Computed values

Calculations on the (110) surface of Sr2La2MgZr3O12 in P1 with r2SCAN yield a surface energy σ of 1.25 J m⁻².
Calculations on the (100) cubic CaCd3Se4 surface in P-43m, cubic with r2SCAN+rVV10 yield a surface energy σ of 0.56 J m⁻².
With r2SCAN, we obtain for the (100) surface of Mn3Cu13 in Im-3m a surface energy σ of 1.62 J m⁻².
With r2SCAN, we obtain for the (211) cubic Nb6AlSb surface in Pm-3, cubic a surface energy σ of 2.01 J m⁻².
With r2SCAN, we obtain for the (010) surface of α-Mg2V2O7 in P21/c a surface energy σ of 0.62 J m⁻².
With r2SCAN, we obtain for the (001) monoclinic Ag2HgGeSe3S surface in Cm, monoclinic (remark: may be polar) a surface energy σ of 0.73 J m⁻².
Calculations on the (0001) rhombohedral Ba2AsCl surface in R-3m, rhombohedral with r2SCAN (remark: may be polar) yield a surface energy σ of 0.63 J m⁻².
With r2SCAN+rVV10, we obtain for the (101) tetragonal Hf2Zn surface in I4/mmm, tetragonal a surface energy σ of 2.32 J m⁻².
With r2SCAN, we obtain for the (100) monoclinic VB3 surface in C2/m, monoclinic a surface energy σ of 2.87 J m⁻².
With r2SCAN+rVV10, we obtain for the (1-10) triclinic Sr14Nb6O29 surface in P1, triclinic a surface energy σ of 1.13 J m⁻².
Calculations on the (100) surface of Bi3Te2Se2 in C2/m with r2SCAN+rVV10 yield a surface energy σ of 0.31 J m⁻².
With r2SCAN, we obtain for the (101) monoclinic Ru2GeP surface in P2_1/m, monoclinic a surface energy σ of 1.60 J m⁻².